With r2SCAN+DMFT at 600 K with a fixed double counting, we obtain for B2 MnHg a relative change in resistivity for a tenfold reduction in the assumed scattering rate of 3 %, a thermoelectric power factor S²σ of the paramagnetic phase at 600 K from DMFT of 14.1 μW/(cm K²) and an electronic thermal conductivity κe in the paramagnetic state at 600 K from DMFT of 10.7 W/mK.
With r2SCAN+DMFT at 600 K with J = 1 eV and a fixed double counting, we obtain for Mn3As (space group Cmcm) (j: 1.0, double counting: fixed, bands: r2scan, kelvin: 600) a relative change in resistivity for a tenfold reduction in the assumed scattering rate of 0.00 %, a thermoelectric power factor S²σ of the paramagnetic phase at 600 K from DMFT of 0.6 μW/(cm K²) and an electronic thermal conductivity κe in the paramagnetic state at 600 K from DMFT of 5.1 W/mK.
Calculations on Fe5Ni7 (space group C2/m) with r2SCAN+DMFT at 600 K with a fixed double counting yield a relative change in resistivity for a tenfold reduction in the assumed scattering rate of 5 %, a thermoelectric power factor S²σ of the paramagnetic phase at 600 K from DMFT of 1.1 μW/(cm K²) and an electronic thermal conductivity κe in the paramagnetic state at 600 K from DMFT of 17.6 W/mK.
With r2SCAN+DMFT at 600 K with a fixed double counting, we obtain for CaFe6Ga6 (space group Immm, orthorhombic) a relative change in resistivity for a tenfold reduction in the assumed scattering rate of 8 %, a thermoelectric power factor S²σ of the paramagnetic phase at 600 K from DMFT of 0.2 μW/(cm K²) and an electronic thermal conductivity κe in the paramagnetic state at 600 K from DMFT of 9.5 W/mK.
With r2SCAN+DMFT at 600 K with a fixed double counting, we obtain for Cr3Te2S2 (space group C2/m, monoclinic) a relative change in resistivity for a tenfold reduction in the assumed scattering rate of 3 %, a thermoelectric power factor S²σ of the paramagnetic phase at 600 K from DMFT of 0.1 μW/(cm K²) and an electronic thermal conductivity κe in the paramagnetic state at 600 K from DMFT of 2.8 W/mK.
Calculations on DyZr3Ir2 (space group Pmc21, orthorhombic) with r2SCAN+DMFT at 600 K with a fixed double counting yield a relative change in resistivity for a tenfold reduction in the assumed scattering rate of 87 %.
Calculations on tetragonal Ruddlesden–Popper La4Ni3O10 with r2SCAN+DMFT at 600 K yield a relative change in resistivity for a tenfold reduction in the assumed scattering rate of 19 %, an electronic thermal conductivity κe in the paramagnetic state at 600 K from DMFT of 2.7 W/mK and a thermoelectric power factor S²σ of the paramagnetic phase at 600 K from DMFT of 0.7 μW/(cm K²).
With r2SCAN+DMFT at 600 K with a fixed double counting, we obtain for Fe6Ga2B (space group P4/mmm, tetragonal) (double counting: fixed, bands: r2scan, kelvin: 600) a relative change in resistivity for a tenfold reduction in the assumed scattering rate of 8 %, a thermoelectric power factor S²σ of the paramagnetic phase at 600 K from DMFT of 0.0 μW/(cm K²) and an electronic thermal conductivity κe in the paramagnetic state at 600 K from DMFT of 10.2 W/mK.
Calculations on Ti4MoCo3 (space group P4/mmm, tetragonal) with r2SCAN+DMFT at 600 K with a fixed double counting yield a relative change in resistivity for a tenfold reduction in the assumed scattering rate of 74 %.
With r2SCAN+DMFT at 600 K with a fixed double counting, we obtain for η-Fe5Si3 a relative change in resistivity for a tenfold reduction in the assumed scattering rate of 13 % and an electronic contribution to the thermal conductivity at 600 K (DMFT) of 7.37 W/mK.
Calculations on MnFe5 (space group Cmmm, orthorhombic) (double counting: fixed, bands: r2scan, kelvin: 600) with r2SCAN+DMFT at 600 K with a fixed double counting yield a relative change in resistivity for a tenfold reduction in the assumed scattering rate of 8 %, a thermoelectric power factor S²σ of the paramagnetic phase at 600 K from DMFT of 0.0 μW/(cm K²) and an electronic thermal conductivity κe in the paramagnetic state at 600 K from DMFT of 17.3 W/mK.
Calculations on V7Pt (space group Im-3m, cubic) with r2SCAN+DMFT at 600 K with a fixed double counting yield a relative change in resistivity for a tenfold reduction in the assumed scattering rate of 85 %.
Calculations on TaMn3Ni12 (space group P4/mmm) with r2SCAN+DMFT at 600 K with a fixed double counting yield a relative change in resistivity for a tenfold reduction in the assumed scattering rate of 15 %, a thermoelectric power factor S²σ of the paramagnetic phase at 600 K from DMFT of 5.6 μW/(cm K²) and an electronic thermal conductivity κe in the paramagnetic state at 600 K from DMFT of 12.2 W/mK.
With r2SCAN+DMFT at 600 K with a fixed double counting, we obtain for Fe6Si2B (space group P-62m, hexagonal) a relative change in resistivity for a tenfold reduction in the assumed scattering rate of 6 % and an electronic thermal conductivity κe in the paramagnetic state at 600 K from DMFT of 11.5 W/mK.
With r2SCAN+DMFT at 600 K with a fixed double counting, we obtain for Mn2CoGa (space group Imm2, orthorhombic) a relative change in resistivity for a tenfold reduction in the assumed scattering rate of 2 %, a thermoelectric power factor S²σ of the paramagnetic phase at 600 K from DMFT of 0.1 μW/(cm K²) and an electronic thermal conductivity κe in the paramagnetic state at 600 K from DMFT of 8.1 W/mK.
Calculations on Cu2MnAl Heusler alloy (space group Fm-3m) (double counting: following, bands: r2scan, kelvin: 600) with r2SCAN+DMFT at 600 K yield a relative change in resistivity for a tenfold reduction in the assumed scattering rate of 5 %, a thermoelectric power factor S²σ of the paramagnetic phase at 600 K from DMFT of 1.9 μW/(cm K²) and an electronic thermal conductivity κe in the paramagnetic state at 600 K from DMFT of 13.3 W/mK.